VTiO$_4$ (space group Pmmm); DFT-r2SCAN; density of states within about 0.4 eV of the Fermi level: 0.325 states/eV per atom; spin polarisation near the Fermi level: 98.81 %; largest spin moment on one atom: 1.084 μB
Mn3PtPdNi7 (space group Pmmm), at 1.5 GPa; SOGGA; density of states within about 0.4 eV of the Fermi level: 1.099 states/eV per atom; spin polarisation near the Fermi level: 12.12 %; largest spin moment on one atom: 3.246 μB
CoIr$_3$Ru$_3$ (space group Cm), 120° spin spiral; BLYP; density of states within about 0.4 eV of the Fermi level: 1.302 states/eV per atom; largest spin moment on one atom: 1.197 μB; energy relative to the parallel start: 134.9 meV per Co atom
Cu$_3$AlTi (space group R3m), ordered, space group R3m, 50% unlike pairs; BEEF-vdW; density of states within about 0.4 eV of the Fermi level: 0.485 states/eV per atom